Pbcn Hf$_{0.5}$Zr$_{0.5}$O$_2$ (110) slab in vacuum (4 cation layers), hkl relative to a 5.0 Å × 5.7 Å × 5.2 Å cell, alternating Hf and Zr cation planes, unpassivated
functional: one-shot HSE06 on r2SCAN+rVV10 orbitals and geometries
remark: this method missed its lab check; the k-mesh can miss a band edge
mean bulk-based ionization potential (IP) of the top and bottom surfaces: 7.67 eV

vacuum-separated HfO$_2$ (011) slab containing 5 cation layers and constructed from the monoclinic structure (space group P21/c), clean slab
functional: HSE06 on r2SCAN+rVV10 geometries
remark: this method missed its lab check; the k-mesh can miss a band edge
depth of the bulk valence band maximum below the higher of the two surface vacuum levels: 7.71 eV
ionization energy from the bulk VBM at the surface with the lower vacuum level: 7.09 eV

vacuum-separated ZrO$_2$ (110) slab containing 8 cation layers and constructed from the monoclinic structure (space group P21/c), under -3% biaxial strain, clean surfaces
functional: HSE06 on r2SCAN+rVV10 geometries
remark: not checked against measurements; the k-mesh can miss a band edge
ionization energy averaged over both surfaces: 6.59 eV
E$_{vac}$ − E$_{CBM}$ averaged over both faces: 1.48 eV
calculated band-gap energy (counting any surface states): 5.11 eV